DFT results

## C2/MoSi2(10-11) (hexagonal phase, Si termination)
RPBE//rev-vdW-DF2 results
remark: the same calculation in rev-vdW-DF2 missed its lab check
formation energy (against CH4(g) and H2(g)): 4.50 eV

## amorphous InGaZnO4 of low density (5.24 g/cm³), O atom (bonded to 3 In and 1 Zn; 3.05 Å from the defect) at interstitial H (charge -1; as a hydroxyl; nearest metals Ga at 2.4 Å, Zn at 2.5 Å, Ga at 2.6 Å, Zn at 2.6 Å and Zn at 3.0 Å)
DFT (r2SCAN) results
remark: such values missed their lab check; a learned potential made the glass; metals trap two of the electrons, and in HSE06 such forms are almost never as stable as charge +1; includes a lasting rearrangement of the glass
quadrupole coupling C_Q of ¹⁷O: 1.66 MHz
field-gradient asymmetry η: 0.18

## polar o-HfO2 with 6.25% of the cations replaced by Sn, fully relaxed, one Hf30Sn2O64 SQS, uniform switching through the tetragonal P4_2/nmc structure
DFT (r2SCAN) results
remark: the same calculation in r2SCAN+rVV10 missed its lab check; real films switch at far lower fields
intrinsic coercive field from the path's steepest slope (forward): 15.1 MV/cm
intrinsic coercive field from the path's steepest slope (backward): 20.5 MV/cm

## clean Mo(110), reaction MoCp2H2 → C10H11Mo* + H* (by C-H scission; MoCp2H2 = bis(cyclopentadienyl)dihydridomolybdenum) at a full inhibitor layer of acetic acid (bound by AcOH → C2H3O* + O* + ½ H2; 3.9 per nm²), less one molecule per cell,, simulation cell cross-section 1.54 nm²
rev-vdW-DF2//r2SCAN+rVV10 results
remark: not checked against measurements; the inhibitors move aside, over an unknown barrier
transition-state energy (relative to the separated reactants): 0.54 eV
activation barrier (from the adsorbed state): 1.53 eV
shift of the transition-state energy by the inhibitor (inhibited less uninhibited surface, each at its best site): 3.30 eV